Computed values

Crystal	Case	Method	Remark	Result
gaseous SnMeI	name: iodo(methyl)tin	r2SCAN-D4//ωB97X-D3(BJ)	not checked against measurements; probably a little low, as the bonds to iodine come out too short	EA_v 1.25 eV; anion VDE 1.47 eV
perovskite superlattice with SrTiO<sub>3</sub> and BaZrO<sub>3</sub> layered parallel to the (110) plane	3 and 1 cation planes in turn, stress-free, space group Pmc21, pseudocubic axes a ≤ b	DFT (LDA)	not checked against measurements; its symmetry isn't settled	length of lattice vector a 3.924 Å; cell length b 3.924 Å; c 3.968 Å; formula unit volume V<sub>fu</sub> 61.10 Å^3; mean metal–anion–metal bridging angle between octahedra 169.4 deg; maximum absolute deviation of the lattice angles α, β, γ from 90° 0.2 deg
gas-phase bond fission of WO<sub>2</sub>(NH<sub>2</sub>)<sub>2</sub> yielding WO(NH<sub>2</sub>)<sub>2</sub> + O	-	r2SCAN-D4//ωB97X-D3(BJ)	not checked against measurements	bond dissociation energy (BDE) at 0 K 7.51 eV
a-In-Ga-O (cation ratio In:Ga = 1:5)	O atom (bonded to 4 Ga; to 3 Ga without the defect; 3.11 Å from the defect) at an O vacancy holding one H (charge -1; as H on metal; the missing O was bonded to 3 Ga; nearest metals Ga at 2.1 Å, Ga at 2.2 Å, Ga at 2.3 Å, Ga at 3.1 Å and Ga at 3.7 Å)	LAK on r2SCAN geometries	such values missed their lab check; a learned potential made the glass; metals trap two of the electrons, and in HSE06 such forms are almost never as stable as charge +1; includes a lasting rearrangement of the glass	¹⁷O NMR quadrupolar coupling parameter C_Q 2.69 MHz
freestanding Hf<sub>0.5</sub>Zr<sub>0.5</sub>O<sub>2</sub> membrane with (101) faces and 8 cation layers, derived from the polar oIII polymorph (Pca2_1)	polar axis c, Hf and Zr in alternate planes, at -1.5% biaxial strain, with 1 × (OH⁻ added on the positive face and H⁺ added on the negative face) per 36 Å² cell	r2SCAN+rVV10	not checked against measurements	layer-resolved ECoN, cation layer 1 from the positive (P+) polar surface 5.2; layer-resolved ECoN, cation layer 2 from the positive (P+) polar surface 6.8; layer-resolved ECoN, cation layer 3 from the positive (P+) polar surface 6.8; layer-resolved ECoN, cation layer 4 from the positive (P+) polar surface 6.7; layer-resolved ECoN, cation layer 5 from the positive (P+) polar surface 6.8; layer-resolved ECoN, cation layer 6 from the positive (P+) polar surface 6.8
tetragonal (P42/nmc) HfO<sub>2</sub>:Cd with Cd at a cation-site fraction of 3.12% and compensating V_O at an O-site fraction of 1.56%	zero pressure, one Hf<sub>31</sub>CdO<sub>63</sub> SQS	DFT-r2SCAN	the same calculation in r2SCAN+rVV10 missed its lab check; the tetragonal cell is distorted, and is tetragonal only on average; the cell is held, and may deform if free; linear only in small fields; functionals disagree widely; the atoms moved further after the cell was relaxed, which leaves some stress	average clamped static dielectric constant 143.5; lowest principal static dielectric constant at constant strain 22.2; intermediate principal clamped static permittivity ε^S 68.2; highest principal static relative permittivity at constant strain 340.0
isolated system of one neutral nitrogen atom and one neutral indium atom	lowest electronic state found, positive when In carries the partial positive charge	scalar-relativistic r2SCAN	-	dipole moment μ at an interatomic distance of 1.6 Å 2.05 D; dipole moment μ at an interatomic distance of 1.8 Å 2.57 D; dipole moment μ at an interatomic distance of 2 Å 3.03 D
3L WSe<sub>2</sub> (AbA CaC AbA)	stacking sequence read from the bottom up, capital letters denote anions	HSE06 on r2SCAN+rVV10 geometries	not checked against measurements	calculated energy band gap 1.77 eV
freestanding ZrO<sub>2</sub> membrane with (011) faces and 8 cation layers, derived from the polar oIII polymorph (Pca2_1)	polarized along c, with F⁻ adsorbates on the positive surface and fluorine substituted for oxygen on the negative, each at a coverage of 2 per 38 Å²	r2SCAN+rVV10	not checked against measurements; it may have no barrier to the lower form; only metastable	layer-resolved ECoN, cation layer 7 from the positive (P+) polar surface 6.5; layer-resolved ECoN, cation layer 8 from the positive (P+) polar surface 4.8
amorphous InGaZnO4 with 6.9 OH per nm²	Al atom (bonded to 3 C, and to O of the surface) of intact adsorbed AlMe3, coverage 0.86 per nm²	HSE06 ΔSCF on r2SCAN+rVV10 geometries	its lab check passed, but had no case like this; one small patch, and a learned potential made the glass; the surface is metastable, as it has a lower form; its calibration, in a metal, may not carry over; at best metastable, as a reacted form is lower	Al 2p3/2 binding energy (referenced to the vacuum level of the adsorbate-free surface, calibrated to one measured line) 76.96 eV
free-standing (100) slab of tetragonal (P42/nmc) HfO<sub>2</sub> with 8 cation layers	Miller indices referred to a 3.6 × 3.6 × 5.2 Å cell, 3 H<sub>2</sub>O adsorbed per 37 Å² surface cell on each side	r2SCAN on r2SCAN+rVV10 geometries	the same calculation in r2SCAN+rVV10 missed its lab check; it may have no barrier to the lower form; rough, as the bare film leaves this phase; only metastable	ΔE<sub>ads</sub> per H<sub>2</sub>O vs. the bare slab (exothermic if negative) -1.223 eV
rock salt magnesium oxide	Mg vacancy neighboring a H interstitial defect, charge 0, spin 1/2, about C4v symmetry, nucleus: O with 6 Mg at 2.08 to 2.15 Å, 2.94 Å from the atom with the most spin, mean of 4 alike	DFT-HSE06	HSE06, which gave the structure, may spread the hole too far	smallest-magnitude principal value of the ¹⁷O hyperfine tensor 2.84 MHz; intermediate-magnitude principal value of the ¹⁷O hyperfine tensor 2.86 MHz; principal component of A(¹⁷O) with the largest absolute value -12.2 MHz; core-polarisation term of the isotropic ¹⁷O HFCC 4.03 MHz